Simulation summary

| compound | case | functional | remark | post-adsorption work function φ [eV] |
|---|---|---|---|---|
| Ru(0001), with a quarter layer of O in hcp hollows (2×2) | intact adsorbed HNEtMe, coverage 0.99 per nm² | r²SCAN on r²SCAN+rVV10 geometries | - | 4.12 |
| bare Cu(111) | intact adsorbed Sn(OMe)4, coverage 1.14 per nm² | r²SCAN on r²SCAN+rVV10 geometries | partly dissociated, with a bond stretched by over 18% | 4.22 |
| bare Co(0001) slab | reacted HI (split into I (on Co) and H (on Co)), coverage 1.19 × 10¹⁴ cm⁻² | r²SCAN on r²SCAN+rVV10 geometries | other products may be lower | 4.75 |